First-principles data

PET-OMAD-S (machine-learned potential) predicts that a (110) slab of TiNbGe4 (F222) (slab thickness = 8.6 Å) has a surface energy of 1.97 J m-2.
r2SCAN predicts that a (11-20) slab of InAl2N2P (P3m1) (slab thickness = 6.9 Å) has a surface energy of 0.88 J m-2.